Computed values

* BeAg2SiS4 in P1: PBEsol formation energy -0.54 eV per atom
* AgH4C2N3S2 in P21/c: HSE06+D3(BJ) (remark: doubtful: it includes the strain energy of another functional's geometry) formation energy -0.15 eV per atom
* In2AgPt3 in P4/mmm: PET-MAD-S 1.6 (machine-learned potential) formation energy -0.36 eV per atom
* Pb2AlLiO6 in P-31m: LAK (remark: doubtful: it includes the strain energy of another functional's geometry) formation energy -1.59 eV per atom
* GaAl3NAs3 in P3m1: MS1 formation energy -0.44 eV per atom
* AuNiSb4 in P4/mmm: PET-OMat-S (machine-learned potential) formation energy 0.02 eV per atom
* PtNi3S6 in R32: HSE06 (remark: doubtful: it includes the strain energy of another functional's geometry) formation energy -0.26 eV per atom
* Pd5Ge in Cmme: r2SCAN formation energy -0.25 eV per atom
* ordered Sr0.5Ca0.5B2C2 in P4/nbm: PBEsol formation energy -0.32 eV per atom
* InZnAu2La in P4/nmm: PBEsol formation energy -0.54 eV per atom
* AgCaTe2 in P4/mmm: vdW-DF-cx formation energy -0.75 eV per atom
* silver indium telluride (AgInTe2) in Amm2: WC (remark: doubtful: it includes the strain energy of another functional's geometry) formation energy -0.07 eV per atom [expt.: AgInTe2 (I-42d): formation enthalpy -123 kJ/mol]
* ordered Sn0.25Si0.75Te2 in C2: PBEsol+D3(BJ) (remark: doubtful: it includes the strain energy of another functional's geometry) formation energy 0.09 eV per atom
* ordered Ba2.5Sr0.5LaCd4 in I4/mmm: PET-MAD-S 1.6 (machine-learned potential) formation energy -0.35 eV per atom
* SnGe12Pb3 in Pm: PET-OMat-S (machine-learned potential) formation energy 0.13 eV per atom
* Hg4FeHf in F-43m: mBEEF formation energy 0.51 eV per atom
* BaGeBi2 in Cmcm: PET-MAD-S 1.6 (machine-learned potential) (remark: doubtful: it relaxed to a cell whose proportions differ from the given one's by over 8%) formation energy -0.37 eV per atom
* CFN in Pmmn: PET-MAD-S 1.6+D3(BJ) (machine-learned potential) (remark: doubtful: it relaxed to a cell whose proportions differ from the given one's by over 8%) formation energy -0.15 eV per atom
* In2NiPd6 in C2/m: PET-OMat-S (machine-learned potential) formation energy -0.32 eV per atom
* AlIn5N3As3 in P3m1: r2SCAN formation energy -0.15 eV per atom
* Hg2CuTi-type CuMn2Si: HSE06 (remark: doubtful: it includes the strain energy of another functional's geometry) formation energy 0.15 eV per atom
* Pt3VS3Se5 in P3m1: rVV10 formation energy -0.44 eV per atom
* TaBiSe4 in Pnna: SevenNet-l3i5 (machine-learned potential) formation energy -0.41 eV per atom
* Sn4Si7C in Pm: SG4 (remark: doubtful: it includes the strain energy of another functional's geometry) formation energy 0.31 eV per atom
* Ag2Nb2SeS5 in Cm: r2SCAN formation energy -0.78 eV per atom
* Ba2PdO3 in Immm: r2SCAN formation energy -2.24 eV per atom
* C12H4Sb2Se2 in P-1: LDA (remark: doubtful: it includes the strain energy of another functional's geometry) formation energy 0.59 eV per atom
* Pd8CuAuIn6 in I4/mmm: SOGGA (remark: doubtful: it includes the strain energy of another functional's geometry) formation energy -0.44 eV per atom
* hafnium diantimonide (HfSb2) in Pnma: r2SCAN formation energy -0.45 eV per atom
* BaSiAs2O8 in C2/m: HSE06 formation energy -2.08 eV per atom
* AlTa2HfC3 in R3m: BEEF-vdW (remark: doubtful: it includes the strain energy of another functional's geometry) formation energy -0.47 eV per atom
* InAu2Sb in P4/mmm: optB88-vdW formation energy 0.00 eV per atom